Computed values

As$_2$PS$_6$ in P$\bar{3}$1m
functional: r2SCAN+D3(BJ)
formation energy: -0.09 eV/atom

Hf$_2$TiTe$_6$ in R$\bar{3}$
functional: r2SCAN+D3(BJ)-ATM+SOC
remark: doubtful: it includes the strain energy of another functional's geometry
formation energy: -0.92 eV/atom

Ba2VS4 in I4/mmm
functional: MACE-MPA-0 (machine-learned potential)
formation energy: -1.55 eV/atom

ordered Ba$_{0.5}$Sr$_{0.5}$BF$_5$ in Imm2
functional: HSE
formation energy: -3.49 eV/atom